1. the reaction RhCp(CO)2* + O* → Rh(CO)2* + cyclo[CH(O)CHCHCHCH]* on Rh(211) precovered with 7.9 O per nm², 1.78 nm² cell: rev-vdW-DF2 (remark: this method missed its lab check on clean surfaces' barriers; the layer rearranges into a higher form than its reference, and a lower one may exist; an adsorbate's ring lies on the surface, and has nearly left its metal) E_act vs. separately adsorbed reactants 1.41 eV